Simulation summary

r2SCAN on r2SCAN+rVV10 geometries predicts that a surface Ga atom (bonded to 3 O, and to N of the adsorbate; 1.1 Å below the adsorbate-free surface's top heavy atom) beside intact adsorbed SiH(NMe2)3 on bare amorphous InGaZnO4 (coverage 0.86 per nm²) (remark: one small patch, and a learned potential made the glass; at best metastable, as a reacted form is lower; a bond of the surface opens) has a Bader atomic charge q(Ga) in the electronic ground state of 1.87 e and a Bader charge of Ga with the core hole (hole charge included) of 2.23 e.
r2SCAN meta-GGA predicts that the Al_Ga-H_i complex in beta-Ga2O3 (charge +1, on the Ga site with 6 O at 1.94 to 2.08 Å, atom: Ga with 4 O at 1.81 to 1.94 Å, 2.3 Å from the defect) has a ground-state q_Bader(Ga) of 1.91 e and a change in Ga Bader charge relative to the perfect crystal of 0.00 e.
r2SCAN+rVV10 predicts that one Ga atom on a free-standing 1H-MoS2 sheet with a MoS3 vacancy complex cut from the top side, three S neighbours of the missing Mo being absent (initial adsorption site, atom arriving from below) has a q_Bader(Ga) of 0.51 e, a site-projected moment of Ga (Hirshfeld scheme) of 0.08 Bohr magnetons, a total magnetisation of 1 Bohr magnetons, a distance of closest approach between Ga and S atoms of 2.64 Å and a distance of closest approach between Ga and Mo atoms of 3.36 Å.
r2SCAN on r2SCAN+rVV10 geometries predicts that a surface Ga atom (bonded to 3 N, and to N of the adsorbate; 0.1 Å above the adsorbate-free surface's top heavy atom) beside the adsorbed product of the step SiMe3(NMe2) → SiMe3* + NMe2* on bare, unpassivated (10-10) GaN (coverage 1.01 × 10¹⁴ cm⁻²) (remark: the product may have lower forms) has a Bader atomic charge q(Ga) in the electronic ground state of 1.64 e and a Bader charge of Ga with the core hole (hole charge included) of 1.96 e.
r2SCAN meta-GGA gives the O_As-O_As complex in GaAs (gallium arsenide) (charge +2, atom: Ga with 2 O at 1.98 Å and 2 As at 2.56 Å, 2.0 Å from the defect) a ground-state q_Bader(Ga) of 1.16 e and a change in Ga Bader charge relative to the perfect crystal of 0.49 e.
r2SCAN meta-GGA predicts that the point defect Ga_i in GaP (gallium phosphide) (charge +1, atom: Ga with 4 Ga at 2.57 Å and 6 P at 2.75 to 2.76 Å, part of the defect) has a ground-state q_Bader(Ga) of 0.40 e and a change in Ga Bader charge relative to the perfect crystal of -0.40 e.
r2SCAN meta-GGA gives an Ga atom inserted into amorphous SiO2 (charge state +1, averaged over cells) (remark: a learned potential made the glass) a Bader charge of Ga at the start of migration of 0.87 e, a total spin magnetic moment at the initial NEB endpoint of 0 Bohr magnetons, a d_min(Ga–X), X = any atom, migration initial state of 2.44 Å and a glass strain energy at the initial minimum of the migration path of 0.33 eV.
r2SCAN meta-GGA gives the point defect Ga_Al in intermetallic NiAl (Pm-3m) a Ga Bader charge of 0.18 e, a Ga site moment, m(Ga) of 0.0 Bohr magnetons, a relaxation volume ΔV_rel of 0.3 Å3, a shortest gallium-nickel distance of 2.48 Å and a shortest gallium-aluminum distance of 2.87 Å.